Within r2SCAN-D4//ωB97X-D3(BJ), the gas-phase dissociative ionization e⁻ + Zr(OMe)4(SMe2) → Zr(OMe)4⁺ + Me2S + 2 e⁻ (remark: not checked against measurements) is found to have a thermochemical threshold energy at 0 K of 9.07 eV. the gas-phase dissociative electron attachment e⁻ + SiMe3(hfac) → SiMe2(hfac) + CH3⁻ (hfac: hexafluoroacetylacetonato) was studied in ωB97M-V//ωB97X-D3(BJ) (remark: not checked against measurements), where its thermochemical threshold energy at 0 K equals 1.48 eV.